Calculated properties

| Formula | Case | Method | Remark | Quadrupole coupling C_Q of ¹¹⁵In [MHz] | Field-gradient asymmetry η |
|---|---|---|---|---|---|
| amorphous InGaZnO_x (In/Ga/Zn molar ratio 5/1/3) | In atom (bonded to 5 O; 3.79 Å from the defect) at interstitial H (charge +1; as a hydroxyl; nearest metals Ga at 2.5 Å, In at 2.6 Å, In at 2.6 Å, In at 2.9 Å and In at 3.1 Å) | r2SCAN | such values missed their lab check, which had only other elements; a learned potential made the glass | 324 | 0.89 |